DFT results

GaBNP (P3m1), -4.5% biaxial strain in the (10-10) plane / vdW-DF-cx / computed smallest direct gap 0.384 eV